Simulation summary

LiCu2F6 (P42/mnm) was studied in r2SCAN meta-GGA, where its Bader volume averaged over Li sites equals 2.9 Å3, its Bader volume averaged over Cu sites equals 7.7 Å3 and its Bader volume averaged over F sites equals 12.7 Å3. Nd3Ti3O8Se2 (P21/m) was studied in r2SCAN+U, where its Bader volume averaged over Nd sites equals 17.2 Å3, its Bader volume averaged over Ti sites equals 7.6 Å3, its Bader volume averaged over O sites equals 13.5 Å3 and its Bader volume averaged over Se sites equals 32.0 Å3. Within r2SCAN meta-GGA, Ta2WCr (No. 123) is found to have a Bader volume averaged over Ta sites of 15.5 Å3, a Bader volume averaged over W sites of 18.8 Å3 and a Bader volume averaged over Cr sites of 13.6 Å3. Ba21Al40 (No. 157) was studied in r2SCAN meta-GGA, where its Bader volume averaged over Ba sites equals 28.8 Å3 and its Bader volume averaged over Al sites equals 27.0 Å3. Within r2SCAN+rVV10, Ba2CaLaS4 (P2/m) is found to have a Bader volume averaged over Ba sites of 27.2 Å3, a Bader volume averaged over Ca sites of 14.1 Å3, a Bader volume averaged over La sites of 22.2 Å3 and a Bader volume averaged over S sites of 33.0 Å3. LaYPdZn (No. 38) was studied in r2SCAN meta-GGA, where its Bader volume averaged over La sites equals 24.8 Å3, its Bader volume averaged over Y sites equals 18.6 Å3, its Bader volume averaged over Pd sites equals 30.3 Å3 and its Bader volume averaged over Zn sites equals 25.5 Å3. Within r2SCAN meta-GGA, Pd4In3Ga4 (No. 71) is found to have a Bader volume averaged over Pd sites of 19.5 Å3, a Bader volume averaged over In sites of 18.1 Å3 and a Bader volume averaged over Ga sites of 15.8 Å3. La3AlSe2 (No. 71) was studied in r2SCAN+rVV10, where its Bader volume averaged over La sites equals 24.9 Å3, its Bader volume averaged over Al sites equals 37.2 Å3 and its Bader volume averaged over Se sites equals 33.2 Å3. Within r2SCAN meta-GGA, Ca2Cu3Al5 (No. 72) is found to have a Bader volume averaged over Ca sites of 14.0 Å3, a Bader volume averaged over Cu sites of 25.7 Å3 and a Bader volume averaged over Al sites of 15.6 Å3. Within r2SCAN meta-GGA, AgZn5Al2 (No. 55) is found to have a Bader volume averaged over Ag sites of 19.6 Å3, a Bader volume averaged over Zn sites of 15.4 Å3 and a Bader volume averaged over Al sites of 12.4 Å3. Within r2SCAN meta-GGA, Ti3Fe4Ge4 (Immm) is found to have a Bader volume averaged over Ti sites of 10.9 Å3, a Bader volume averaged over Fe sites of 12.9 Å3 and a Bader volume averaged over Ge sites of 18.5 Å3. Within r2SCAN meta-GGA, Ba2Pd5Au12 (No. 166) is found to have a Bader volume averaged over Ba sites of 23.8 Å3, a Bader volume averaged over Pd sites of 16.6 Å3 and a Bader volume averaged over Au sites of 20.0 Å3. Within r2SCAN meta-GGA, La3CoIn3Sn2 (No. 189) is found to have a Bader volume averaged over La sites of 24.6 Å3, a Bader volume averaged over Co sites of 19.3 Å3, a Bader volume averaged over In sites of 26.4 Å3 and a Bader volume averaged over Sn sites of 34.2 Å3. Within r2SCAN meta-GGA, Er2SiO4S (No. 64) is found to have a Bader volume averaged over Er sites of 13.1 Å3, a Bader volume averaged over Si sites of 2.7 Å3, a Bader volume averaged over O sites of 13.7 Å3 and a Bader volume averaged over S sites of 27.1 Å3. Within r2SCAN meta-GGA, Pd3Pt12Cu (P4/mmm) is found to have a Bader volume averaged over Pd sites of 13.4 Å3, a Bader volume averaged over Pt sites of 15.8 Å3 and a Bader volume averaged over Cu sites of 9.8 Å3. Within r2SCAN meta-GGA, Ba2Mg3Al (R-3m) is found to have a Bader volume averaged over Ba sites of 32.1 Å3, a Bader volume averaged over Mg sites of 26.2 Å3 and a Bader volume averaged over Al sites of 47.2 Å3. Na2(IO3)(OH) (No. 31) was studied in r2SCAN meta-GGA, where its Bader volume averaged over Na sites equals 8.1 Å3, its Bader volume averaged over H sites equals 3.2 Å3, its Bader volume averaged over I sites equals 16.8 Å3 and its Bader volume averaged over O sites equals 17.6 Å3. Within r2SCAN meta-GGA, Mg8RuIn2 (No. 71) is found to have a Bader volume averaged over Mg sites of 8.2 Å3, a Bader volume averaged over Ru sites of 64.9 Å3 and a Bader volume averaged over In sites of 51.2 Å3. Within r2SCAN meta-GGA, Ca2Mn12As7 (No. 174) is found to have a Bader volume averaged over Ca sites of 13.3 Å3, a Bader volume averaged over Mn sites of 13.3 Å3 and a Bader volume averaged over As sites of 23.6 Å3. Within r2SCAN meta-GGA, Au2BiP2 (C2/m) is found to have a Bader volume averaged over Au sites of 22.9 Å3, a Bader volume averaged over Bi sites of 26.9 Å3 and a Bader volume averaged over P sites of 19.5 Å3. Y2Au5Al8Si2 (No. 65) was studied in r2SCAN meta-GGA, where its Bader volume averaged over Y sites equals 16.2 Å3, its Bader volume averaged over Au sites equals 36.3 Å3, its Bader volume averaged over Al sites equals 7.7 Å3 and its Bader volume averaged over Si sites equals 21.1 Å3. Within r2SCAN meta-GGA, HoFe4Al8 (I4/mmm) is found to have a Bader volume averaged over Ho sites of 15.8 Å3, a Bader volume averaged over Fe sites of 20.3 Å3 and a Bader volume averaged over Al sites of 11.5 Å3. Within r2SCAN+rVV10, KNa2Ag2Br5 (No. 12) is found to have a Bader volume averaged over K sites of 19.9 Å3, a Bader volume averaged over Na sites of 9.6 Å3, a Bader volume averaged over Ag sites of 21.0 Å3 and a Bader volume averaged over Br sites of 36.5 Å3. Hf2CrB6 (No. 191) was studied in r2SCAN meta-GGA, where its Bader volume averaged over Hf sites equals 11.2 Å3, its Bader volume averaged over Cr sites equals 9.5 Å3 and its Bader volume averaged over B sites equals 8.7 Å3.